Calculated properties

## LaMg3Rh4 (P4/mmm)
DFT-r2SCAN results
mean Bader charge (La): 1.15 e
mean Bader charge (Mg): 1.57 e
mean Bader charge (Rh): -1.47 e